{"compound": "Fe4PtPd3", "space_group": "Cmmm", "system": "neutral Pd vacancy (site 2 of 3), 32-atom cell", "method": "r2SCAN", "density of states within about 0.4 eV of the Fermi level [states/eV per atom]": 0.641, "spin polarisation near the Fermi level [%]": -59.37, "net spin moment of the cell [μB]": 55.14, "largest spin moment on one atom [μB]": 3.190}